* orthorhombic F₃FeHKO (No. 62): r2SCAN maximum on-site magnetic moment 3.91 μB, net magnetization 0.00 T, FM stabilisation energy against the most favourable competing order -149 meV per magnetic atom
* Sr2Ir3Zn (P63/mmc): r2SCAN (remark: the magnetic order is undecided) maximum on-site magnetic moment 0.37 μB, net magnetization 0.11 T, absolute DOS spin polarization at EF 53 %, FM stabilisation energy against the most favourable competing order 0.8 meV per magnetic atom
* Ti2Cu4Al (R-3m): r2SCAN maximum on-site magnetic moment 0.51 μB, net magnetization 0.00 T, absolute DOS spin polarization at EF 0.0 %, FM stabilisation energy against the most favourable competing order -11 meV per magnetic atom
* orthorhombic CoCuMnSe₄ (No. 74): r2SCAN maximum on-site magnetic moment 3.42 μB, net magnetization 0.27 T, absolute DOS spin polarization at EF 68 %, FM stabilisation energy against the most favourable competing order 29 meV per magnetic atom